[r²SCAN] copper gold antimonide CuAu₆Sb (P4/mmm): plasma frequency = 5.93 eV, Fermi-surface rms average of v_F = 8.56 ×10⁵ m/s, ρ_0λ product = 12.6 ×10⁻¹⁶ Ω m², minimum plasma frequency = 5.91 eV, maximum Drude plasma frequency = 5.95 eV, product of bulk resistivity and mean free path (ρ_0λ) along the optimal axis = 12.3 ×10⁻¹⁶ Ω m²
[r²SCAN] Y₄CNSe₂ (P2/m): bulk resistivity times mean free path along the axis where the product is largest = 33.3 ×10⁻¹⁶ Ω m²